{"compound": "La2MnRh3Ge4", "space_group": "P-4m2", "method": "DFT-r2SCAN", "largest spin moment within a sphere [μB]": 3.61}